Computed values

We ran r2SCAN+rVV10 on a free-standing (100) film of 12 cation layers cut from α-PbO2-type (Pbcn) GeO2 (indexed on a 4.3 × 5.3 × 4.8 Å cell, bare) (remark: not checked against measurements) and found that its separation of cation layers 1 and 2 (layer 1 outermost, mean of the two faces) is 2.117 Å, its separation of cation layers 2 and 3 (layer 1 outermost, mean of the two faces) is 2.149 Å, its separation of cation layers 3 and 4 (layer 1 outermost, mean of the two faces) is 2.157 Å, its separation of cation layers 4 and 5 (layer 1 outermost, mean of the two faces) is 2.154 Å, its separation of cation layers 5 and 6 (layer 1 outermost, mean of the two faces) is 2.154 Å and its separation of cation layers 6 and 7 (layer 1 outermost, mean of the two faces) is 2.155 Å.
We ran r2SCAN+rVV10 on a free-standing ZrO2 slab (parent phase: polar orthorhombic Pca21, orientation: (011), cation layers: 6) (polar axis along c, clean surfaces) (remark: not checked against measurements; it may have no barrier to the lower form; only metastable) and found that its separation of cation layers 1 and 2 (layer 1 at the face with positive polarization charge) is 1.726 Å, its separation of cation layers 2 and 3 (layer 1 at the face with positive polarization charge) is 1.844 Å, its separation of cation layers 3 and 4 (layer 1 at the face with positive polarization charge) is 1.693 Å, its separation of cation layers 4 and 5 (layer 1 at the face with positive polarization charge) is 2.005 Å and its separation of cation layers 5 and 6 (layer 1 at the face with positive polarization charge) is 1.489 Å.
We ran r2SCAN+rVV10 on an unsupported (0001) nanosheet of 10 cation layers taken from the wurtzite polymorph of ZnO (P6_3mc) (2×2 surface unit cell, area 36 Å², 2 F⁻ added to the positively charged face and an equal number of H⁺ to the negatively charged face) (remark: not checked against measurements) and found that its separation of cation layers 1 and 2 (layer 1 at the face with positive polarization charge) is 2.604 Å, its separation of cation layers 2 and 3 (layer 1 at the face with positive polarization charge) is 2.604 Å, its separation of cation layers 3 and 4 (layer 1 at the face with positive polarization charge) is 2.608 Å, its separation of cation layers 4 and 5 (layer 1 at the face with positive polarization charge) is 2.607 Å, its separation of cation layers 5 and 6 (layer 1 at the face with positive polarization charge) is 2.608 Å and its separation of cation layers 6 and 7 (layer 1 at the face with positive polarization charge) is 2.606 Å.
When an unsupported (0001) nanosheet of 6 cation layers taken from the wurtzite polymorph of GaN (P6_3mc) (2×2 surface unit cell, area 35 Å², 1 Cl⁻ added to the positively charged face and an equal number of H⁺ to the negatively charged face) is calculated with r2SCAN+rVV10 (remark: not checked against measurements; without spin, though a triplet is lower in r2SCAN+rVV10; it may have no barrier to the lower form; only metastable), the separation of cation layers 1 and 2 (layer 1 at the face with positive polarization charge) is 2.572 Å, the separation of cation layers 2 and 3 (layer 1 at the face with positive polarization charge) is 2.585 Å, the separation of cation layers 3 and 4 (layer 1 at the face with positive polarization charge) is 2.579 Å, the separation of cation layers 4 and 5 (layer 1 at the face with positive polarization charge) is 2.582 Å and the separation of cation layers 5 and 6 (layer 1 at the face with positive polarization charge) is 2.595 Å.